Within RPBE//r²SCAN+rVV10, a neutral S atom on Si's site in clean Si(001)-(2×1) surface with Sb as the topmost atomic layer (lateral cell area of 2.36 nm²) (remark: r2SCAN+rVV10 missed its lab check; may include the trapping of the dopant's carrier; the dopant has lost some of that site's bonds) is found to have a segregation energy from the ninth atomic layer to the second atomic layer (negative if favourable) of -0.82 eV and a segregation energy from the ninth atomic layer to the fourth atomic layer (between the dimer rows) (negative if favourable) of 0.03 eV.